monoclinic HfO2 [P21/c], Ca on Hf's site, net spin 0 μB at charge 0 and 1 μB at charge -1, in a metastable form at charge -1 by HISS (remark: one charge is never the lowest (negative U); the carrier changes its orbital on the way; one vibration describes it poorly; from an extrapolated curve; such barriers missed their lab check, and real ones can be far lower) -> classical electron capture barrier at charge 0 from the configuration coordinate diagram 0.02 eV, Marcus electron-capture barrier, q = 0 0.01 eV